PET-MAD-S 1.6 (machine-learned potential) predicts that ScInN2 (#166) has an incompressibility of 193 GPa.